{"compound": "Cs2Rb2AuBr2Cl", "space_group": "P2/m", "method": "r2SCAN", "remark": "doubtful", "electron effective mass [electron masses]": 0.67}
{"compound": "CuAl3P2Te2", "space_group": "P-4m2, tetragonal", "method": "MACE-MPA-0 (machine-learned potential)", "shear modulus (Hill average) [GPa]": 27.98, "Young's modulus (Hill average) [GPa]": 73.65, "elastic constant C11 [GPa]": 109.4, "elastic constant C12 [GPa]": 35.37, "elastic constant C13 [GPa]": 54.21, "elastic constant C33 [GPa]": 93.71}
{"compound": "V5S2", "space_group": "I4/mmm, tetragonal", "method": "vdW-DF3-opt1", "formation energy [eV per atom]": -0.63}
{"compound": "Cu6Ga2BiSb", "space_group": "P-6m2", "method": "WC", "remark": "doubtful", "density of states within about 0.2 eV of the Fermi level [states/eV per atom]": 0.425}